Formula; Space group; System; Functional; DOS near EF (about ±0.4 eV) [states/eV per atom]
Pt5S4Se5Te; P3m1, #156; -; SOGGA; 0.283
Rh7Mo; Fm-3m, #225; V_Rh⁰ (next to 12 Rh), cell size N_atoms = 32; HSE; 0.766